{"formula": "Ru6V3Nb", "sg": "No. 11", "xc": "r2SCAN", "plasma energy ħω_p [eV]": 2.63, "square root of the mean-square Fermi velocity [×10⁵ m/s]": 2.60, "product of electrical resistivity ρ and carrier mean free path λ [×10⁻¹⁶ Ω m²]": 22.8, "ω_p,min [eV]": 2.15, "maximum plasma frequency [eV]": 3.14, "resistivity scaling figure of merit ρλ for the best axis [×10⁻¹⁶ Ω m²]": 16.7}
{"formula": "Ga5Au2Mg5", "sg": "No. 12", "xc": "r2SCAN", "plasma energy ħω_p [eV]": 6.03, "square root of the mean-square Fermi velocity [×10⁵ m/s]": 9.60, "product of electrical resistivity ρ and carrier mean free path λ [×10⁻¹⁶ Ω m²]": 13.7, "ω_p,min [eV]": 5.20, "maximum plasma frequency [eV]": 6.62, "resistivity scaling figure of merit ρλ for the best axis [×10⁻¹⁶ Ω m²]": 11.5}
{"formula": "AlNi9Mn2", "sg": "No. 123", "xc": "r2SCAN", "plasma energy ħω_p [eV]": 4.64, "square root of the mean-square Fermi velocity [×10⁵ m/s]": 4.20, "product of electrical resistivity ρ and carrier mean free path λ [×10⁻¹⁶ Ω m²]": 11.2, "ω_p,min [eV]": 4.55, "maximum plasma frequency [eV]": 4.68, "resistivity scaling figure of merit ρλ for the best axis [×10⁻¹⁶ Ω m²]": 10.6}
{"formula": "MgAu3Al2", "sg": "P4/mmm", "xc": "r2SCAN", "plasma energy ħω_p [eV]": 8.05, "square root of the mean-square Fermi velocity [×10⁵ m/s]": 12.6, "product of electrical resistivity ρ and carrier mean free path λ [×10⁻¹⁶ Ω m²]": 9.93, "ω_p,min [eV]": 7.50, "maximum plasma frequency [eV]": 8.32, "resistivity scaling figure of merit ρλ for the best axis [×10⁻¹⁶ Ω m²]": 9.39}